Calculated properties

CuCo₃O₄ (space group I4/mmm) by r²SCAN+U → magnetic polarization J 0.00 T, abs(P(EF)) 0.00 %, min(E_non-FM) − EFM -38 meV per magnetic atom
Cr₃S₄ (space group I4₁/amd) by r2SCAN meta-GGA → magnetic polarization J 0.93 T, abs(P(EF)) 100 %, min(E_non-FM) − EFM 46 meV per magnetic atom